According to HSE06 hybrid DFT, the (110) face of RhLaCa2 in Cmcm (7.5 Å film) has a work function of 2.80 eV.

According to HSE06 hybrid DFT, the neutral H interstitial in ordered InAs0.6Sb0.4 in C2/m (30-atom cell) has a density of states within about 0.4 eV of the Fermi level of 0.406 states/eV per atom.

According to HSE06 hybrid DFT, a slab model of the (10-10) surface of AuPdSb2 (about 15 Å thick, with Bi for the outermost Sb) has a density of states within about 0.2 eV of the Fermi level of 0.361 states/eV per atom.

According to r2SCAN meta-GGA, AlCo5MoTa in Amm2 has a lattice constant a of 4.133 Å, a lattice constant b of 5.290 Å and a lattice constant c of 8.732 Å.

At the rMS-RPBEl level, a neutral Ga vacancy (next to 3 Ga, 3 Hf and 8 Pd) in HfPd3Ga2 in P-3m1 (36-atom cell, from the pure elements) (remark: doubtful: it includes the strain energy of another functional's geometry) shows a formation energy of 1.43 eV.

According to DFT (PBEsol), neutral antisite Ru on the Zn sublattice in Sn4ZnRu in I4/mcm (24-atom cell, from the pure elements) has a formation energy of 0.44 eV.

According to DFT (PBEsol), K2Rh2Se3S in Cm (remark: doubtful) has a mean electronic relative permittivity of 11.45 and a long-wavelength refractive index (mean over directions) of 3.384.

According to r2SCAN meta-GGA, the (100) face of Zn2Hg2CdSe5 in Imm2 (8.3 Å film) has an ionization energy of 5.60 eV.

According to r2SCAN+SOC, the (10-11) surface of Sr6Rh2Ag in P-31m (9.5 Å film) has a density of states within about 0.2 eV of the Fermi level of 0.602 states/eV per atom.

At the MACE-MPA-0 (machine-learned potential) level, BiTa3K4O12 in Im-3m shows a formation energy of -2.41 eV per atom.

At the vdW-DF-cx level, the (11-20) face of La2SbSe in R-3m (4.4 Å film) shows a work function of 2.68 eV.

According to r2SCAN-L, a Ta-on-Co substitution in Co3Si in P63/mmc (1 in 18) has a density of states within about 0.4 eV of the Fermi level of 1.140 states/eV per atom.

According to DFT-LDA, In2PdSc in Cmcm (remark: doubtful: it includes the strain energy of another functional's geometry) has a formation energy of -0.60 eV per atom.

At the DFT (PBEsol) level, a neutral missing Ag atom in Ag4Pd2Ca in I4/mmm (28-atom cell, from the pure elements) shows a formation energy of 0.75 eV.

At the HSEsol level, Ba2SrAg3O6 in C2/m shows a density of states within about 0.4 eV of the Fermi level of 0.127 states/eV per atom and an energy of mixing from SrAgO2 and BaAgO2 in the P4/mmm structure of 5.981 meV/atom.

At the r2SCAN meta-GGA level, the (11-20) face of AlCuAg2Sc4 in R-3m (9.5 Å film) shows a work function of 3.68 eV.